Calculated properties

At the DFT-r2SCAN level, a neutral Zn vacancy in TlZnO(AsO4) (space group Pnnm) (Zn-rich) shows an E$_{f}$ of 5.72 eV. According to DFT-r2SCAN, Re5B2P (space group I4/mcm) has a D$_{calc}$ of 17.15 g/cm^3, a crystal binding energy relative to isolated atoms of 6.78 eV per atom and a density of states at the Fermi level of 0.476 per eV per atom. According to r2SCAN, against HSE06's band edges, N on O's site in Y2AgAuO4 (space group P-6m2) has an acceptor transition level of the dopant relative to the valence-band maximum of 1.46 eV and an ionization energy of the deepest defect level, measured from the nearer band edge of 1.46 eV. At the DFT-r2SCAN level, SnNaOF$_{3}$ (space group P2$_{1}$/c) shows a self-trapping energy E$_{ST}$ of a hole of 1.27 eV and a STH level depth of 2.83 eV. At the DFT-r2SCAN level, TaNbSi (space group P-62m) shows a magnetic moment per atom of 0.00 μB per atom. According to DFT-r2SCAN, K$_{2}$Ba$_{10}$SbB$_{6}$O$_{18}$I (space group I4/mcm) has a magnetic moment per atom of 0.00 μB per atom. At the DFT-r2SCAN level, the (010) surface of La2InAlO6 (space group P21/c) shows a γ$_{surf}$ of 1.26 J/m2. According to r2SCAN+rVV10, Sn$_{3}$GaMnAg$_{7}$Te$_{4}$Se$_{8}$ (space group P1) has a ΔH$_{f}$ of -0.28 eV per atom. At the DFT-r2SCAN level, Y4Hf3O12 (space group P-1) shows a calculated band-gap energy of 5.13 eV. According to DFT-r2SCAN, RhFe$_{2}$Si$_{6}$ (space group Cmmm) (no spin) has a shear modulus G of 105 GPa and an E-modulus of 265 GPa. According to DFT-r2SCAN, a Nb$_{2}$HfO$_{6}$(110) slab (space group P4$_{2}$/mnm) has an adsorption energy of intact H$_{2}$O (r²SCAN) of -1.14 eV. According to r2SCAN+U, Mo$_{3}$Ga$_{2}$O$_{12}$ (space group P2/c) has a volume of 11.1 Å³/atom. According to DFT-PBEsol, YLaO$_{2}$ (space group Pnma) has a B$_{0}$ of 86 GPa. At the G0W0@r2SCAN level, ZrCl$_{2}$ (space group P6$_{3}$/mmc) (start: r²SCAN) shows a minimum over k of E$_{c}$(k) − E$_{v}$(k) in r2SCAN-based G0W0 of 2.17 eV and a difference between the direct and fundamental band gaps (G0W0 from r2SCAN) of 0.71 eV. According to DFT-r2SCAN, SnGaF$_{7}$ (space group Imma) has a D$_{calc}$ of 4.00 g/cm^3, an energy above the convex hull of competing phases of 18 meV atom⁻¹ and a crystal binding energy relative to isolated atoms of 4.09 eV per atom. According to DFT-r2SCAN, LaNi2Sb2 (space group P4/nmm) has a ΔH$_{f}$ of -0.74 eV per atom.